{"formula": "ordered Cd1.5Zn1.5Ga", "sg": "No. 38", "xc": "DFT (PBEsol)", "lattice constant a [Å]": 5.169, "lattice constant b [Å]": 5.802, "lattice constant c [Å]": 9.612, "density [g/cm³]": 7.752, "mean distance to the nearest neighbour [Å]": 2.761}